Computed values

[r2SCAN] tetragonal GaIn₅P₄As₂ in P4̄m2, neutral missing As atom, 24-atom supercell: average nearest-neighbor outward relaxation at the defect site = -0.182 Å, displacement d_max of the most displaced host atom = 0.996 Å
[HISS] NiAs-type BaO: theoretical smallest valence-to-conduction band gap at the same k-point = 4.467 eV; vs experiment: BaO (NaCl type, Fm-3m): smallest direct gap 3.98 eV (single crystal, 2 K, direct gap at X point)